r2SCAN predicts that an O atom (bonded to 3 Ga; 3.40 Å from the defect) at interstitial H (charge -1; as H on metal; nearest metals Ga at 1.5 Å, Zn at 2.2 Å, Ga at 2.7 Å, Ga at 3.2 Å and Zn at 3.7 Å) in gallium zinc oxide (amorphous, 2 Ga per 1 Zn) (remark: not checked against measurements; a learned potential made the glass; usually not the lowest form at this charge; without the cell's charged background, about 0.2 eV higher per unit of positive charge; with the core hole its sign may differ) has an initial-state ΔBE(O 1s) vs. the O mean in the defect-free film of 0.02 eV and an initial-state ΔBE(O 1s) vs. the same atom without the defect of -0.05 eV. LAK on r2SCAN geometries predicts that an O atom (bonded to 3 Ga; 2.78 Å from the defect) at an O vacancy holding one H (charge -1; as H on metal; the missing O was bonded to 1 In and 2 Ga; nearest metals Ga at 1.7 Å, In at 1.9 Å, Ga at 2.1 Å, Ga at 3.1 Å and Ga at 3.6 Å) in indium gallium oxide (amorphous, 1 In per 5 Ga) (remark: such values missed their lab check; a learned potential made the glass; metals trap two of the electrons, and in HSE06 such forms are almost never as stable as charge +1) has a NQCC C_Q for ¹⁷O of 4.27 MHz. r2SCAN gives a Ga atom (neighbours O at 1.82, 1.88 and 1.88 Å; nearest metal Zn at 2.74 Å; 1.73 Å from the defect) with the most spin in its sphere at an O vacancy holding one H (charge 0; as H on metal; the missing O was bonded to 1 Ga and 2 Zn; nearest metals Zn at 1.2 Å, Ga at 1.7 Å, Zn at 2.5 Å, Zn at 3.3 Å and Ga at 3.4 Å) in gallium zinc oxide (amorphous, 1 Ga per 2 Zn) (remark: a learned potential made the glass; it may ionize in a larger cell; this form is never the stable one in HSE06) a Ns↑ − Ns↓ in the atom's PAW sphere of 0.093 electrons, a p spin population ρp inside the atom's PAW sphere of 0.092 electrons and a d spin density integrated over the atom's PAW sphere of 0.003 electrons. LAK on r2SCAN geometries gives a Ga atom (bonded to 4 O; 3.25 Å from the defect) (the highest in coupling of 3 such) at interstitial H (charge -1; as a hydroxyl; nearest metals Ga at 2.4 Å, Zn at 2.4 Å, In at 2.7 Å, Ga at 3.0 Å and Ga at 3.0 Å) in a-InGaZnO (In:Ga:Zn = 1:3:2) (remark: such values missed their lab check; a learned potential made the glass; metals trap two of the electrons, and in HSE06 such forms are almost never as stable as charge +1; the sign means little, as η is near 1) a nuclear quadrupole coupling constant C_Q of ⁷¹Ga of 20.8 MHz. DD-r2SCAN predicts that the H_i-Si_C complex in 4H-SiC (energetically preferred configuration in each charge state) (remark: not checked against measurements) has an algebraically smallest eigenvalue of Pij, the elastic dipole tensor, in the -1 charge state with EF at the valence-band edge (positive if the crystal expands) of 24.1 eV, a P2 (principal elastic dipole components ordered P1 ≤ P2 ≤ P3, positive = expansive), q = -1, EF = E_VBM of 24.7 eV and an elastic dipole tensor, max. principal value (q = -1, EF at VBM, > 0 for expansion) of 31.8 eV. HSE06 predicts that P on Si's site next to S on O's site in α-quartz SiO2 (space group P3221) (in its lowest form at each charge) (remark: not checked against measurements) has an algebraically smallest eigenvalue of Pij, the elastic dipole tensor, in the +1 charge state with EF at the valence-band edge (positive if the crystal expands) of -2.9 eV, a P2 (principal elastic dipole components ordered P1 ≤ P2 ≤ P3, positive = expansive), q = +1, EF = E_VBM of 0.6 eV and an elastic dipole tensor, max. principal value (q = +1, EF at VBM, > 0 for expansion) of 6.6 eV. DD-r2SCAN predicts that the Sb_Hf defect in HfSiO4 (space group #141) (total magnetic moment 1 μB for q = -2 and 0 μB for q = -3) (remark: one charge is never the lowest (negative U)) has a configuration coordinate displacement ΔQ for the -2/-3 transition of 10.51 amu^½ Å and a ΔR_max between charge states -2 and -3 of 1.38 Å. HSE06 predicts that La on Hf's site next to Nb on Hf's site in monoclinic HfO2 (space group P21/c) (charge +1, spin 1/2, about C1 symmetry) has a spin population summed over all Hf atoms of -0.03 electrons, a spin population summed over all La atoms of 0.02 electrons, a spin population summed over all Nb atoms of 0.00 electrons and a spin population summed over all O atoms of 1.01 electrons. r2SCAN gives P migration by the interstitial mechanism in IrSi (space group Pnma) (at rest P takes a site of Si and pushes that atom out, at the highest saddle for diffusion within the (001) plane, P next to 1 Si and 4 Ir, host Si displaced off the lattice sites) (remark: rough, from a coarse k-mesh) a relaxation volume ΔV_rel of 19.3 Å³. r2SCAN predicts that an O atom (bonded to 2 In and 2 Zn; 3.16 Å from the defect) at an O vacancy with one H 3.7 Å away (charge -1; as H on metal; the missing O was bonded to 3 In; the metals nearest to the vacant site are In at 1.9 Å, In at 2.0 Å, In at 2.4 Å, In at 2.7 Å and Zn at 4.0 Å) in indium zinc oxide (amorphous, 5 In per 1 Zn) (remark: not checked against measurements; a learned potential made the glass; the structure isn't a minimum in HSE06; it may ionize in a larger cell; metals trap two of the electrons, and in HSE06 such forms are almost never as stable as charge +1; without the cell's charged background, about 0.2 eV higher per unit of positive charge; with the core hole its sign may differ) has an initial-state ΔBE(O 1s) vs. the O mean in the defect-free film of 0.15 eV and an initial-state ΔBE(O 1s) vs. the same atom without the defect of -0.06 eV. HSE06 gives Si/Sn co-substituted Pca2₁ ZrO2 (Si on 3.12% of cation sites, Sn on 3.12% of cation sites) (unstressed, disorder represented by a single Zr30SiSnO64 quasirandom cell) a direction-averaged clamped-strain static permittivity of 25.9, a static k value along the long a-axis at fixed strain of 20.0, a static dielectric constant along b at fixed strain of 27.8 and an ε33^S (static, polar axis c) of 29.9. r2SCAN with half a core hole gives an O atom (neighbours Ga at 1.92 Å (which has 4 O), Ga at 2.00 Å (4 O), Ga at 2.01 Å (5 O), Ga at 2.34 Å (5 O); 2.07 Å from the defect) at an O vacancy (charge +2; the missing O was bonded to 3 Ga; nearest metals Ga at 1.7 Å, Ga at 2.1 Å, Ga at 2.8 Å, Ga at 3.1 Å and Ga at 3.6 Å) in amorphous Ga2O3 (remark: such values missed their lab check; a learned potential made the glass; includes a lasting rearrangement of the glass) an O K-edge absorption onset shift relative to the same atom without the defect of -0.38 eV and a shift of the intensity-weighted mean energy of the O K-edge absorption vs. the same atom with the defect absent of -0.58 eV. r2SCAN predicts that an O atom (bonded to 2 In and 2 Zn; 2.45 Å from the defect) at an O vacancy (charge +2; the missing O was bonded to 1 In and 3 Zn; nearest metals Zn at 2.2 Å, In at 2.3 Å, Zn at 2.3 Å, Zn at 2.5 Å and Zn at 3.3 Å) in indium zinc oxide (amorphous, 1 In per 5 Zn) (remark: such values missed their lab check; a learned potential made the glass) has a NQCC C_Q for ¹⁷O of 2.67 MHz and an electric field gradient asymmetry parameter of 0.74. r2SCAN gives the Si vacancy on Si/W-terminated C11b WSi2(110) (ideal cut) (remark: this method missed its lab check on pure metals' adatoms; this ideal face wouldn't be stable in equilibrium) a hopping barrier along [-110] of 0.73 eV and an energy barrier to migration at right angles to [-110] of 0.73 eV. r2SCAN on HSE06 geometries predicts that the Zn_Sn-Ta_Sn complex in rutile SnO2 (space group #136) (charge +1, spin 1, about C1 symmetry, nucleus: Ta with 6 O at 1.86 to 2.09 Å, part of the defect, 4.9 Å from the atom with the most spin) has a N↑ − N↓ in the atom's Voronoi cell of -0.002 electrons. r2SCAN+rVV10//rev-vdW-DF2 gives the net deposition reaction WCl6 (g) + 3⁄2 CH3OH (g) -> W (s) + 3⁄2 CO (g) + 6 HCl (g) (remark: this method missed its lab check, putting depositions too far uphill) an electronic reaction energy ΔEr of 3.84 eV, a reaction free energy ΔG(T = 200 °C, pi = 1 bar for each gas) of -0.17 eV, a reaction free energy ΔG(T = 300 °C, pi = 1 bar for each gas) of -0.87 eV and a reaction free energy ΔG(T = 400 °C, pi = 1 bar for each gas) of -1.57 eV. LAK on r2SCAN geometries predicts that an O atom (bonded to 1 Ga and 3 Zn at 1.78 to 2.10 Å) in gallium zinc oxide (amorphous, 1 Ga per 1 Zn) (undefected host, quenched structure no. 6) (remark: such values missed their lab check; a learned potential made the glass) has a NQCC C_Q for ¹⁷O of -2.29 MHz. DD-r2SCAN gives the Si_Y-Ca_Y complex in cubic Y2O3 (energetically preferred configuration in each charge state) (remark: the pair may not be bound; not checked against measurements) a relaxation volume of the defect with charge -2, electron chemical potential at the VBM of 3.4 Å³, a V_rel (q = -2, EF = CBM) of -5.9 Å³, a lowest (most negative or least positive) strain derivative of the formation energy among defect orientations, (001) biaxial tension, charge state -2, Fermi level at the valence band maximum of -56 meV/%, a largest (most positive) strain derivative of the formation energy among defect orientations, (001) biaxial tension, charge state -2, Fermi level at the valence band maximum of -17 meV/%, a strain derivative of the defect formation energy for uniaxial stress along [110] (tensile strain positive), charge state -2, EF at the VBM, minimum over defect orientations of -88 meV/% and a maximum strain derivative of the defect formation energy over orientations, uniaxial tension along [110], charge state -2, Fermi level at the VBM of 68 meV/%. r2SCAN+rVV10 gives the Te_Se defect in ordered GeSe0.25S0.75 (space group #2) (alloy with an ordered atomic arrangement) a net atomic charge of Te from Bader analysis, defect charge state 0 of -0.38 e. harmonic transition-state theory on r2SCAN+rVV10//rev-vdW-DF2 predicts that the reaction CH3CH2OH* → CH3CH2O* + H* on Mo(110) precovered with 1.8 CH2CHCHCH2 per nm² (1.12 nm² cell) (remark: the same calculation in rev-vdW-DF2 missed its lab check on clean surfaces' barriers; the layer has a lower arrangement that the search missed) has a 200 °C forward rate constant, log10(k/s⁻¹) of 12.3, a 300 °C forward rate constant, log10(k/s⁻¹) of 12.5, a 400 °C forward rate constant, log10(k/s⁻¹) of 12.7 and a common logarithm of the rate constant of the back reaction in s⁻¹ per site, at 300 °C and unit coverages of -5.0. rev-vdW-DF2 gives an ordered monolayer of the thiol C6H6S (R-SH → RS* + H*, R = phenyl, H* on a surface anion) on bare tetragonal SrTiO3(001), SrO-ended (2.2 molecules per nm², 2 per cell) (remark: this kind of calculation missed its lab check) a molecular layer thickness, taken as the vertical distance from the uncoated surface's top atom to the layer's top atom, H not counted of 3.3 Å. LDA predicts that La-doped ferroelectric HfO2 (Pca21, 12.5% cation substitution, 3.12% of O sites vacant for charge compensation) with dopants filling adjacent (001) cation planes one after another (relaxed lattice, Hf28La4O62 simulation cell) (remark: not checked against measurements; the polar phase is strongly distorted) has an a-axis length of 5.195 Å, a b-axis length of 5.072 Å and a c-axis lattice parameter of 5.068 Å. BEEF-vdW on rev-vdW-DF2 geometries predicts that an ordered monolayer of the phosphonic acid C10H6F17O3P (R-PO(OH)2 → RPO3H* + H*, R = 1H,1H,2H,2H-perfluorodecyl, H* on a surface anion) on clean GaN(10-10) surface (2.03 molecules/nm², 1 per cell) (remark: this kind of calculation missed its lab check; such changes were mostly too negative; protons moved, so the layer isn't quite the equation's product) has a coating-induced vacuum level shift without band bending of 0.73 eV. PBEsol on r2SCAN+rVV10 geometries predicts that a free-standing (110) film of 6 cation layers cut from rutile (P42/mnm) TiO2 (2×1 cell, bare, doped with 2 Ga for Ti and 1 O vacancy per 38 Å² cell, dopants in the second cation layer) (remark: the same calculation in r2SCAN+rVV10 missed its lab check) has a ΔE_seg(Ga) relative to the middle of the film, < 0 if favorable of 0.053 eV per Ga. r2SCAN+rVV10 predicts that the reaction H(surface) + HBr(g) → Br(surface) + H2(g) on Ge(110):H, one H on each top Ge atom, after substituting Br for 0.7 H per nm² (periodic surface cell, 1.36 nm² in area) (remark: this method missed its lab check on metals) has an average ΔE of reaction over the coverage range from zero to the present coverage of -0.91 eV. r2SCAN+rVV10//rev-vdW-DF2 predicts that the reaction SiH3CH3* → SiH2CH3* + H* on Si-terminated NbSi2(10-12) precovered with 16.3 F per nm² (1.53 nm² cell) (remark: the same calculation in rev-vdW-DF2 missed its lab check on clean surfaces' barriers; the layer has a lower arrangement that the search missed; the surface itself rearranges; the layer rearranges into a higher form than its reference, and a lower one may exist; may include a further rebuilding of the surface) has an ETS relative to the gas-phase reactant of 1.24 eV. HSE06 predicts that the Ta_Al defect in AlN (total magnetic moment 2 μB for q = 0 and 3 μB for q = -1) (remark: such values missed their lab check) has a relaxation energy in charge state 0, from the equilibrium geometry of charge state -1 of 1.12 eV, a Huang–Rhys factor on the q = 0 potential energy surface, starting from the q = -1 structure of 31, an effective vibrational energy ħΩ of the charge 0 state along the 0/-1 configuration coordinate of 31 meV, a relaxation energy in charge state -1, from the equilibrium geometry of charge state 0 of 0.78 eV, a Huang–Rhys factor on the q = -1 potential energy surface, starting from the q = 0 structure of 23 and an effective vibrational energy ħΩ of the charge -1 state along the 0/-1 configuration coordinate of 27 meV. rev-vdW-DF2 gives the band of the C-C stretch of CH3 bonded to C (mixed with the rock of CH3 bonded to C; the highest in wavenumber of 3 such; one mode per cell) at the reacting site after the step Si-H* + Hf(NEtMe)4 → Si-Hf(NEtMe)3* + HNEtMe on Si(100)-(2×1), with one H on each dimer atom (1.2 nm² cell) (remark: the product may have lower forms) a harmonic vibrational wavenumber ν̃ of 1043 cm^-1. HSE06 on r2SCAN+rVV10 geometries gives tetragonal (P42/nmc) ZrO2 with La on 6.25% of the cation sites and compensating vacancies on 1.56% of the O sites (clamped to the polar phase's (111) plane at +1% biaxial strain, in its own lowest orientation, one quasi-random Zr30La2O63 cell) (remark: not checked against measurements) a HOMO offset relative to the polar Pca2_1 film, with levels aligned at the anions of -0.05 eV and a conduction band edge relative to that of the polar Pca21 film, with levels aligned at the anions of 0.58 eV. PBEsol ΔSCF on r2SCAN geometries gives a Si atom (bonded to 3 O at 1.63 to 1.66 Å and 1 Si at 2.51 Å; 1.4 Å from the defect's centre; 4.8 Å into the amorphous SiO2 from the electrode's outer plane) at an O vacancy (3.8 Å into the amorphous SiO2 from the electrode's outer plane) in a stack of Ru(0001)/amorphous SiO2/Ru(0001) with an excess of 1.1 O atoms nm⁻² (remark: atoms' shifts narrowly missed their lab check; one small model of the interface; the oxide's binding energies are probably too high) a Si 2p XPS peak position in binding energy (EF = 0, calibrated to one measured peak) of 102.38 eV. TASK on r2SCAN geometries predicts that Si-substituted α-Ga2O3 (R-3c) ([Si] = 1.3×10²¹ cm⁻³, 3.12% of Ga sites) (non-SOC calculation, ordered array of neutral impurities, host at its undoped r2SCAN lattice constants) (remark: not checked against measurements) has a root-mean-square matrix element for electron scattering by dopants, multiplied by the cell volume, at wavevector transfer 0.70 Å⁻¹ and 1.31 eV from the band edge of 23 eV Å³. RPBE on rescaled r2SCAN geometries predicts that brittle cleavage along a (100) sheet of Pd solutes occupying Cu lattice sites in Cu (space group #225) (1 Pd per 4 primitive in-plane unit cells (planar density 3.92 × 10¹⁴ cm⁻²), electrically neutral cell, fracture plane between layers initially 1.79 Å apart) (remark: the same calculation in r2SCAN missed its lab check) has a change in relaxed work of separation per Pd atom (bulk-to-surface segregation energy, negative if embrittling) of -0.03 eV and a relative change in relaxed work of separation with respect to the pure crystal of -0.8 %.